Calculated properties

## ordered GaP₀.₅As₀.₅ [#29]
DFT-HSE06 results
theoretical lowest direct band-gap energy E_dir: 0.489 eV
experiment: GaP0.5As0.5 (alloy, F-43m): smallest direct gap 2.04 eV (polycrystal, 1e+17 carriers per cm³, 300 K, electroreflectance)